Calculated properties

Calculations on CaMg3Ta2N6 (P1, triclinic) with PBEsol yield a computed direct gap E_g,dir of 3.073 eV.